glassy (In2O3)0.42(SnO2)0.473(Ga2O3)0.107 by r²SCAN with HSE06's shift (remark: a learned potential made the glass) → RI at 633 nm 2.100
amorphous Al75Hf10Zr10Si5 oxide by r2SCAN (remark: a learned potential made the glass) → εs 9.86
glassy In8Ge9As10Te73 (at.%) by r²SCAN with HSE06's shift (remark: a learned potential made the glass; this method failed a lab check: Tauc gap, between like materials) → calculated band gap energy by the Tauc method 0.724 eV
glassy Hf0.67Si0.21Al0.12O1.293N0.431 by r²SCAN+rVV10 (remark: a learned potential made the glass) → ρ 7.619 g/cm^3, modulus of elasticity in tension 140 GPa, mean cation coordination number 5.37, average bond distance 2.020 angstrom, formation energy E_f -2.97 eV atom⁻¹
glassy Si0.77Y0.23O0.597N0.859 by r²SCAN+rVV10 (remark: a learned potential made the glass) → ρ 3.484 g/cm^3, modulus of elasticity in tension 147 GPa, mean cation coordination number 4.56, average bond distance 1.931 angstrom, formation energy E_f -2.01 eV atom⁻¹
glassy (Al2O3)0.55(La2O3)0.45 by r²SCAN+rVV10 (remark: a learned potential made the glass) → ρ 4.795 g/cm^3, modulus of elasticity in tension 97.5 GPa, mean cation coordination number 5.47, average bond distance 2.189 angstrom, formation energy E_f -3.48 eV atom⁻¹
glassy (SnO2)0.718(ZnO)0.256(In2O3)0.026 by r2SCAN (remark: a learned potential made the glass) → εs 15.6
amorphous As27Si18Te45.1Se9.9 by a learned potential → ρ 4.520 g/cm^3, number of atoms per unit volume 30.03 atoms/nm³, MCN 2.665
glassy (ZnO)0.582(Ga2O3)0.212(SnO2)0.206 by r²SCAN+rVV10 (remark: a learned potential made the glass) → ρ 5.660 g/cm^3, modulus of elasticity in tension 104 GPa, mean cation coordination number 4.64, average bond distance 1.968 angstrom, formation energy E_f -1.77 eV atom⁻¹
amorphous Zr61Hf20Y19 oxide by r²SCAN+rVV10 (remark: a learned potential made the glass) → ρ 6.279 g/cm^3, modulus of elasticity in tension 127 GPa, mean cation coordination number 6.46, average bond distance 2.157 angstrom, formation energy E_f -3.72 eV atom⁻¹
glassy (Al2O3)0.6(La2O3)0.4 by r2SCAN (remark: a learned potential made the glass) → εs 14.1
glassy (GeO2)0.757(Ta2O5)0.081(ZnO)0.162 by r²SCAN+rVV10 (remark: a learned potential made the glass) → ρ 4.603 g/cm^3, modulus of elasticity in tension 58.0 GPa, mean cation coordination number 4.40, average bond distance 1.829 angstrom, formation energy E_f -1.92 eV atom⁻¹
glassy (SiO2)0.691(Li2O)0.212(ZnO)0.097 by r²SCAN with HSE06's shift (remark: a learned potential made the glass) → calculated band gap energy by the Tauc method 5.75 eV, RI at 633 nm 1.557
glassy (Al2O3)0.333(BaO)0.667 by r²SCAN+rVV10 (remark: a learned potential made the glass) → ρ 4.454 g/cm^3, modulus of elasticity in tension 57.4 GPa, mean cation coordination number 5.42, average bond distance 2.405 angstrom, formation energy E_f -3.18 eV atom⁻¹
glassy (HfO2)0.575(Y2O3)0.149(SiO2)0.276 by r²SCAN with HSE06's shift (remark: a learned potential made the glass) → calculated band gap energy by the Tauc method 5.73 eV, RI at 633 nm 1.933
amorphous Hf73Y27 oxide by r²SCAN with HSE06's shift (remark: a learned potential made the glass) → calculated band gap energy by the Tauc method 5.54 eV, RI at 633 nm 2.057